First-principles data

formula & method & remark & dissociation energy (T = 0 K) [eV] \\
\hline
the gas-phase dissociation SnFCl2⁻ → SnFCl + Cl⁻ & ωB97M-V//ωB97X-D3(BJ) & not checked against measurements & 2.24 \\